DFT-PBE run on BaZrGe2Si2 [Imm2] finished: ΔEf = -0.3 eV atom⁻¹
DFT-r2SCAN run on Ba3SrCo4O12 [Pm], spins ferromagnetic (remark: doubtful: it includes the strain energy of another functional's geometry) finished: ΔEf = -2.0 eV atom⁻¹
rSCAN run on ordered Si0.5Ge0.5 [Pmma] (remark: doubtful: it includes the strain energy of another functional's geometry) finished: ΔEf = 0.0 eV atom⁻¹
MACE-MPA-0+D3(BJ) (machine-learned potential) run on Y2InGaO6 [R3] finished: ΔEf = -2.8 eV atom⁻¹
PET-MAD-S 1.6 (machine-learned potential) run on TiTaAl4 [Amm2] finished: ΔEf = -0.4 eV atom⁻¹
DFT-PBEsol run on MoCrC2Se2 [P2/m] finished: ΔEf = 0.6 eV atom⁻¹
DFT (LDA) run on In2GaAlN4 [P3m1] (remark: doubtful: it includes the strain energy of another functional's geometry) finished: ΔEf = -0.6 eV atom⁻¹
DFT-PBEsol run on HfCrC2 [P4/mmm] (remark: not the ground state) finished: ΔEf = -0.2 eV atom⁻¹
PET-OMat-S (machine-learned potential) run on Ge2SbGaTe5 [P3m1] (remark: doubtful: it includes the strain energy of another functional's geometry) finished: ΔEf = -0.1 eV atom⁻¹
SevenNet-l3i5 (machine-learned potential) run on Cs4AgF5 [C2/m] finished: ΔEf = -2.3 eV atom⁻¹
DFT-PBE run on CdNiCl4 [I-4] finished: ΔEf = -0.8 eV atom⁻¹
TPSS run on CaPbZr2O6 [Pmm2] (remark: doubtful: it includes the strain energy of another functional's geometry) finished: ΔEf = -2.9 eV atom⁻¹